bare (0001)-oriented cobalt surface, ordered monolayer of the thiol C11H22S (R-SH → RS* + ½ H2, R = undec-10-enyl), 5.44 × 10¹⁴ molecules/cm², 2 per cell by rev-vdW-DF2 (remark: this kind of calculation missed its lab check) => d_SAM (top uncoated-surface atom to top adsorbate atom, excl. H) 15.1 Å
bare Re(0001), ordered monolayer of the thiol C4H10S (R-SH → RS* + ½ H2, R = butyl), 3.81 molecules per nm², 1 per cell by rev-vdW-DF2 (remark: this kind of calculation missed its lab check) => d_SAM (top uncoated-surface atom to top adsorbate atom, excl. H) 5.6 Å
bare Au(111), ordered monolayer of the phosphonic acid C6H2F5O3P (R-PO(OH)2 → RPO3H* + ½ H2, R = pentafluorophenyl), 3.92 molecules per nm², 2 per cell by rev-vdW-DF2 (remark: this kind of calculation missed its lab check; without the herringbone reconstruction) => d_SAM (top uncoated-surface atom to top adsorbate atom, excl. H) 8.6 Å
pristine m-ZrO2(001), ordered monolayer of the sulfonic acid C10H5F17O3S (R-SO3H → RSO3* + H*, R = 1H,1H,2H,2H-perfluorodecyl, H* on a surface anion), 1.86 × 10¹⁴ molecules/cm², 1 per cell by rev-vdW-DF2 (remark: this kind of calculation missed its lab check; includes a rearrangement of the surface) => d_SAM (top uncoated-surface atom to top adsorbate atom, excl. H) 9.6 Å
4H-SiC(0001), with one OH on each top Si atom, ordered monolayer of the silanetriol C6H7F9O3Si (O-H* + R-Si(OH)3 → O-Si(OH)2R* + H2O, R = 1H,1H,2H,2H-perfluorohexyl), 3.49 molecules per nm², 2 per cell by rev-vdW-DF2 (remark: this kind of calculation missed its lab check; on the hexagonally stacked one of this polytype's two terraces; the silanes aren't cross-linked) => d_SAM (top uncoated-surface atom to top adsorbate atom, excl. H) 9.4 Å
bare Al(111), ordered monolayer of the carboxylic acid C12H22O2 (R-COOH → RCOO* + ½ H2, R = undec-10-enyl), 4.84 molecules per nm², 1 per cell by rev-vdW-DF2 (remark: this kind of calculation missed its lab check) => d_SAM (top uncoated-surface atom to top adsorbate atom, excl. H) 14.4 Å
bare anatase TiO2(101) slab, ordered monolayer of the carboxylic acid C12H24O3 (R-COOH → RCOO* + H*, R = 11-hydroxyundecyl, H* on a surface anion), 3.45 × 10¹⁴ molecules/cm², 2 per cell by rev-vdW-DF2 (remark: this kind of calculation missed its lab check) => d_SAM (top uncoated-surface atom to top adsorbate atom, excl. H) 11.2 Å
bare (111)-oriented platinum surface, ordered monolayer of the amine C18H39N (R-NH2 → RNH2*, R = octadecyl), 5 × 10¹⁴ molecules/cm², 1 per cell by rev-vdW-DF2 (remark: this kind of calculation missed its lab check) => d_SAM (top uncoated-surface atom to top adsorbate atom, excl. H) 21.7 Å
clean RuAl(110) surface, ordered monolayer of the carboxylic acid C12H25NO2 (R-COOH → RCOO* + ½ H2, R = 11-aminoundecyl), 3.99 × 10¹⁴ molecules/cm², 1 per cell by rev-vdW-DF2 (remark: this kind of calculation missed its lab check; r2SCAN+rVV10's magnetism here may be an artefact) => d_SAM (top uncoated-surface atom to top adsorbate atom, excl. H) 13.3 Å
bare θ-TaN(0001), ending in Ta, ordered monolayer of the thiol C18H38S (R-SH → RS* + ½ H2, R = octadecyl), 4.48 molecules per nm², 1 per cell by rev-vdW-DF2 (remark: this kind of calculation missed its lab check) => d_SAM (top uncoated-surface atom to top adsorbate atom, excl. H) 19.5 Å
uncovered (110) surface of GeO2 with the rutile structure, ordered monolayer of the alcohol C12H26O (R-OH → RO* + H*, R = dodecyl, H* on a surface anion), 4.2 × 10¹⁴ molecules/cm², 3 per cell by rev-vdW-DF2 (remark: this kind of calculation missed its lab check; sensitive to the slab's thickness; protons moved, so the layer isn't quite the equation's product) => d_SAM (top uncoated-surface atom to top adsorbate atom, excl. H) 12.2 Å
clean NiAl(110) surface, ordered monolayer of the alkyne C6H10 (R-C≡CH → RCC* + ½ H2, R = butyl), 4.33 × 10¹⁴ molecules/cm², 1 per cell by rev-vdW-DF2 (remark: this kind of calculation missed its lab check) => d_SAM (top uncoated-surface atom to top adsorbate atom, excl. H) 5.6 Å